First-principles data

r2SCAN run on PtTiZn [P6̄2m, No. 189] finished: calculated band gap = 0.00 eV
r²SCAN+rVV10 run on Rb2AgInCl6 [R-3] finished: energy above hull = 0.0 meV/atom, cohesive energy = 3.23 eV/atom, density = 3.69 g/cm³
r²SCAN+U run on CaF₅Ti [C2/c, No. 15] finished: gap slope with pressure = -8.7 meV/GPa, calculated gap slope with log volume = 0.68 eV, calculated least direct gap slope with log volume = 0.68 eV, log moment slope with log volume = 0.05, hydrostatic bulk modulus = 77.3 GPa
r²SCAN+rVV10 run on Br₄GaNa₃ [Cmmm, No. 65] finished: electron density of states mass = 1.3 m_e, effective density of conduction states at 300 K = 3.6e+19 per cm³, distance to the next conduction band = 0.50 eV, hole mass = 1.8 m_e, hole density of states mass = 5.6 m_e, effective density of valence states at 300 K = 3.3e+20 per cm³